[r2SCAN meta-GGA] Ru₂Al₃ (P-3m1): ρ_calc = 6.14 g/cm³, ΔE vs. competing phases = 279 meV per atom, cohesion energy = 5.16 eV atom⁻¹, DOS at the Fermi level = 0.27 per eV per atom
[DFT (PBE)] VOs (Pm-3m), no spin: ρ_calc = 14.55 g/cm³, cohesion energy = 7.12 eV atom⁻¹, DOS at the Fermi level = 1.44 per eV per atom
[r2SCAN meta-GGA] ThZrO4 (P-4m2): ρ_calc = 8.35 g/cm³, ΔE vs. competing phases = 130 meV per atom, cohesion energy = 7.67 eV atom⁻¹
[r2SCAN+rVV10] rhombohedral Al4C3 (R-3m): ρ_calc = 2.99 g/cm³, ΔE vs. competing phases = -225 meV per atom, cohesion energy = 5.67 eV atom⁻¹; vs measured: density 2.95 g/cm³ (D71)
[r2SCAN meta-GGA] Ti₂CSe (P6₃/mmc): ρ_calc = 5.78 g/cm³, ΔE vs. competing phases = -73 meV per atom, cohesion energy = 6.10 eV atom⁻¹, DOS at the Fermi level = 0.28 per eV per atom
[r2SCAN+U] gamma-NaFeO₂: ρ_calc = 3.31 g/cm³, ΔE vs. competing phases = 10 meV per atom; vs measured: NaFeO2 (phase not stated): density 4.05 g/cm³
[r2SCAN+rVV10] LaBi6Se9Br3 (P-6), no spin: ρ_calc = 7.18 g/cm³, cohesion energy = 3.29 eV atom⁻¹
[r2SCAN meta-GGA] Cr₂ReO₆ (P-31m): ρ_calc = 7.25 g/cm³, cohesion energy = 5.59 eV atom⁻¹, DOS at the Fermi level = 0.226 per eV per atom